At the r2SCAN+rVV10 level, hexagonal AgBi in P6₃/mmc shows a small-sphere absorption in water over the 400–700 nm range of 19 μm²/μm³ and a small-sphere absorption in water over the 700–1350 nm range of 2.3 μm²/μm³.
According to r²SCAN, tetragonal Mg₃HfIn₄ in I4/mmm has a small-sphere absorption in water over the 400–700 nm range of 9.7 μm²/μm³ and a small-sphere absorption in water over the 700–1350 nm range of 3.5 μm²/μm³.
At the r²SCAN level, orthorhombic Ta₃Nb₄Au in Pmmm shows a small-sphere absorption in water over the 400–700 nm range of 15 μm²/μm³ and a small-sphere absorption in water over the 700–1350 nm range of 3.6 μm²/μm³.
According to r²SCAN, hexagonal YbPdPb in P6̄2m has a small-sphere absorption in water over the 400–700 nm range of 18 μm²/μm³ and a small-sphere absorption in water over the 700–1350 nm range of 5.0 μm²/μm³.
At the r²SCAN level, CaLaAu2 in P21/m shows a small-sphere absorption in water over the 400–700 nm range of 30 μm²/μm³ and a small-sphere absorption in water over the 700–1350 nm range of 6.7 μm²/μm³.
At the r²SCAN level, orthorhombic Rh₆InGa₅ in Cmmm shows a small-sphere absorption in water over the 400–700 nm range of 15 μm²/μm³ and a small-sphere absorption in water over the 700–1350 nm range of 7.7 μm²/μm³.
At the r2SCAN+rVV10 level, hexagonal SrPdBi in P6̄m2 shows a small-sphere absorption in water over the 400–700 nm range of 14 μm²/μm³ and a small-sphere absorption in water over the 700–1350 nm range of 20 μm²/μm³.
At the r²SCAN level, tetragonal Sr₂Ag₄Sn₃Bi in P4̄m2 shows a small-sphere absorption in water over the 400–700 nm range of 22 μm²/μm³ and a small-sphere absorption in water over the 700–1350 nm range of 6.8 μm²/μm³.
According to r²SCAN, Mg2Ir3In in Cmmm has a small-sphere absorption in water over the 400–700 nm range of 21 μm²/μm³ and a small-sphere absorption in water over the 700–1350 nm range of 8.1 μm²/μm³.
According to r²SCAN, tetragonal Mg₂AuGe in P4/mmm has a small-sphere absorption in water over the 400–700 nm range of 20 μm²/μm³ and a small-sphere absorption in water over the 700–1350 nm range of 1.5 μm²/μm³.
At the r²SCAN level, YV2Ru2 in I4/mmm shows a small-sphere absorption in water over the 400–700 nm range of 9.5 μm²/μm³ and a small-sphere absorption in water over the 700–1350 nm range of 5.3 μm²/μm³.
According to r²SCAN, monoclinic Sc₅PSe₅ in C2/m has a small-sphere absorption in water over the 400–700 nm range of 6.9 μm²/μm³ and a small-sphere absorption in water over the 700–1350 nm range of 16 μm²/μm³.
At the r²SCAN level, orthorhombic V₄MoCr₃ in Pmmm shows a small-sphere absorption in water over the 400–700 nm range of 8.1 μm²/μm³ and a small-sphere absorption in water over the 700–1350 nm range of 5.4 μm²/μm³.
At the r²SCAN level, orthorhombic YCoRu in Imma shows a small-sphere absorption in water over the 400–700 nm range of 13 μm²/μm³ and a small-sphere absorption in water over the 700–1350 nm range of 3.5 μm²/μm³.
According to r²SCAN, tetragonal CaY₃Zn₄ in P4/mmm has a small-sphere absorption in water over the 400–700 nm range of 17 μm²/μm³ and a small-sphere absorption in water over the 700–1350 nm range of 8.9 μm²/μm³.
At the r²SCAN level, orthorhombic Sc₅NiGa₂ in Pbam shows a small-sphere absorption in water over the 400–700 nm range of 18 μm²/μm³ and a small-sphere absorption in water over the 700–1350 nm range of 6.0 μm²/μm³.
According to r²SCAN, Pt3Si in P21/m has a small-sphere absorption in water over the 400–700 nm range of 17 μm²/μm³ and a small-sphere absorption in water over the 700–1350 nm range of 5.0 μm²/μm³.
According to r2SCAN+rVV10, rhombohedral La₈Ge₃Te₄S in R3̄m has a small-sphere absorption in water over the 400–700 nm range of 13 μm²/μm³ and a small-sphere absorption in water over the 700–1350 nm range of 6.5 μm²/μm³.
According to r2SCAN+rVV10, cubic AgBi₂S₄ in Fd3̄m has a small-sphere absorption in water over the 400–700 nm range of 5.5 μm²/μm³ and a small-sphere absorption in water over the 700–1350 nm range of 3.2 μm²/μm³.
At the r²SCAN level, orthorhombic Sc₆Ni₂Pt in Immm shows a small-sphere absorption in water over the 400–700 nm range of 18 μm²/μm³ and a small-sphere absorption in water over the 700–1350 nm range of 5.1 μm²/μm³.
At the r²SCAN level, tetragonal VW₂Cr in P4/mmm shows a small-sphere absorption in water over the 400–700 nm range of 9.8 μm²/μm³ and a small-sphere absorption in water over the 700–1350 nm range of 4.2 μm²/μm³.
According to r²SCAN, Sc3CuZn2 in Cmmm has a small-sphere absorption in water over the 400–700 nm range of 19 μm²/μm³ and a small-sphere absorption in water over the 700–1350 nm range of 9.7 μm²/μm³.
At the r²SCAN level, tetragonal Fe₅Pt₄ in I4/mmm shows a small-sphere absorption in water over the 400–700 nm range of 12 μm²/μm³ and a small-sphere absorption in water over the 700–1350 nm range of 4.7 μm²/μm³.
According to r²SCAN, hexagonal HfZrB₄ in P6/mmm has a small-sphere absorption in water over the 400–700 nm range of 14 μm²/μm³ and a small-sphere absorption in water over the 700–1350 nm range of 4.8 μm²/μm³.
According to r²SCAN, trigonal Ba₃Zn₂In₂Ge₄ in P3̄m1 has a small-sphere absorption in water over the 400–700 nm range of 12 μm²/μm³ and a small-sphere absorption in water over the 700–1350 nm range of 3.1 μm²/μm³.
According to r²SCAN, monoclinic V₃Te₄ in C2/m has a small-sphere absorption in water over the 400–700 nm range of 10 μm²/μm³ and a small-sphere absorption in water over the 700–1350 nm range of 5.6 μm²/μm³.
According to r²SCAN, Y4CuAg2Zn in R-3m has a small-sphere absorption in water over the 400–700 nm range of 27 μm²/μm³ and a small-sphere absorption in water over the 700–1350 nm range of 8.5 μm²/μm³.
At the r²SCAN level, rhombohedral Y₃HfAl₈ in R3m shows a small-sphere absorption in water over the 400–700 nm range of 12 μm²/μm³ and a small-sphere absorption in water over the 700–1350 nm range of 3.4 μm²/μm³.
According to r²SCAN, orthorhombic Fe₅B₆ in Cmmm has a small-sphere absorption in water over the 400–700 nm range of 15 μm²/μm³ and a small-sphere absorption in water over the 700–1350 nm range of 6.6 μm²/μm³.
At the r²SCAN level, hexagonal NiGe in P6/mmm shows a small-sphere absorption in water over the 400–700 nm range of 22 μm²/μm³ and a small-sphere absorption in water over the 700–1350 nm range of 4.6 μm²/μm³.
According to r²SCAN, orthorhombic Pd₃Zn₂Al in Cmmm has a small-sphere absorption in water over the 400–700 nm range of 37 μm²/μm³ and a small-sphere absorption in water over the 700–1350 nm range of 1.9 μm²/μm³.
At the r²SCAN level, RhIr3Ge4 in Pm shows a small-sphere absorption in water over the 400–700 nm range of 12 μm²/μm³ and a small-sphere absorption in water over the 700–1350 nm range of 6.6 μm²/μm³.